Computed values

Task: estimate the r2SCAN result for a hexagonal PrCuPb(11-24) slab (P63/mmc) (outermost layer PrCuPb, subsurface PrCuPb).
Answer: outer atoms move out from slab middle (Cu) -0.67 Å, outer atoms move out from slab middle (Pb) 0.07 Å and outer atoms move out from slab middle (Pr) -0.15 Å

Q: What does r2SCAN give for the (11-1) surface of BaGe2F6 (C2/c) (ending in F over F (out of GeF), Ge (out of GeF) and F)?
A: The tensile surface stress averaged over directions is 0.3 N/m.

Q: What does HSE06 give for the (01-12) surface of Mn3WO6 (R-3) (ending in MnO2 over Mn, from the bulk band edges)?
A: The electron affinity is 2.6 eV.

Task: estimate the HSE06 result for a trigonal MgInGaF6(11-20) slab (P312) (outermost layer F, subsurface F and F, from the bulk band edges).
Answer: electron affinity 2.1 eV

Task: estimate the r2SCAN with HSE06 band edges result for a Cr-for-Mg substitution (CrMg) in calcium titanate-type magnesium aluminium oxide.
Answer: transition level above valence band (0/-1) 6.63 eV and transition level below conduction band (0/-1) 0.48 eV

Q: What does HSE06 give for a missing Ga atom (VGa) in beta-gallium sesquioxide (remark: v_Ga(+2) can rearrange into a lower defect; the host may rearrange around v_Ga(+2); v_Ga can rearrange into a lower defect; another spin is within 0.1 eV)?
A: The net spin moment (charge +2) is 3 μB.

Task: estimate the HSE06 result for the Mn-Sn pair (MnGa–SnGa) in gallium mononitride.
Answer: net spin moment (charge +2) 3 μB, net spin moment (charge +1) 4 μB and net spin moment (charge 0) 5 μB

Task: estimate the HSE06 result for a rhombohedral ordered Sr3.5Ca0.5PtO6(02-21) slab (R32) (outermost layer O (out of Sr2O2), subsurface O and Sr, from the bulk band edges).
Answer: ionization potential 5.2 eV

Task: estimate the RPA+ on r2SCAN's orbitals result for a neutral missing Br atom (VBr) in rock-salt lithium bromide (q = 0, unpaired electrons: 1) (remark: this method missed its lab check).
Answer: formation energy (against half a free Br2 molecule) 4.73 eV

Task: estimate the HSE06 result for a Gd-for-Pd substitution (GdPd) in trigonal palladium thiophosphate (P-3m1) (remark: further charges may be stable; 4f levels left out).
Answer: transition level above valence band (+1/0) 2.20 eV and transition level below conduction band (+1/0) 0.39 eV

Q: What does r2SCAN+U give for a random alloy of MgTi0.5Cr1.5O4 (C2/m)?
A: The volume is 11 Å³/atom.

Q: What does r2SCAN give for a tetragonal ordered ZnSn0.5Ge0.5N2(101) slab (I-4) (outermost layer a half layer of Zn, subsurface N and Zn, from the bulk band edges)?
A: The electron affinity is 4.9 eV.